Au3Mg4 (I4/mmm) (ε_biax = +3.6% in the (110) plane, all other strains zero) was studied in r²SCAN, where its computed energy band gap equals 0.00 eV.